1. ordered YSe0.25S1.75 (No. 1): DFT-PBEsol direction-averaged optical dielectric constant 7.483, long-wavelength index of refraction (isotropic average) 2.735
2. chalcopyrite cadmium silicon arsenide (No. 122): DFT-PBEsol (remark: doubtful) direction-averaged optical dielectric constant 13.83, long-wavelength index of refraction (isotropic average) 3.719; vs measured: electronic permittivity 11.6 (in the basal plane)
3. MgCu2SiSe4 (I-42m): DFT-PBEsol (remark: doubtful) direction-averaged optical dielectric constant 8.648, long-wavelength index of refraction (isotropic average) 2.941
4. Sc2S2Se (No. 71): GAM direction-averaged optical dielectric constant 8.361, long-wavelength index of refraction (isotropic average) 2.892
5. Ga2Si2O7 (No. 12): DFT-PBEsol direction-averaged optical dielectric constant 3.463, long-wavelength index of refraction (isotropic average) 1.861
6. ordered Zn1.5Cd0.5TaN3 (No. 5): DFT-PBEsol direction-averaged optical dielectric constant 8.942, long-wavelength index of refraction (isotropic average) 2.990
7. GaIrTiMg (No. 216): DFT (LDA) (remark: doubtful) direction-averaged optical dielectric constant 22.15, long-wavelength index of refraction (isotropic average) 4.706
8. Sc2AlIn3N6 (P31m): DFT-PBEsol direction-averaged optical dielectric constant 6.659, long-wavelength index of refraction (isotropic average) 2.580
9. SrBaPBr (No. 160): DFT-PBEsol (remark: doubtful) direction-averaged optical dielectric constant 5.869, long-wavelength index of refraction (isotropic average) 2.423
10. LiNbO3-type zinc metastannate (No. 161): DFT-PBEsol (remark: doubtful) direction-averaged optical dielectric constant 4.901, long-wavelength index of refraction (isotropic average) 2.214
11. LuScTa2O8 (P2): DFT-PBEsol direction-averaged optical dielectric constant 4.959, long-wavelength index of refraction (isotropic average) 2.227